Calculated properties

Sc5Be6Si6 [P-31m] by DFT-PBE → total magnetic moment per atom 0.00 μ_B/atom
rhombohedral MnMo(BO3)2 [R-3, rhombohedral] by r2SCAN+U → total magnetic moment per atom 0.30 μ_B/atom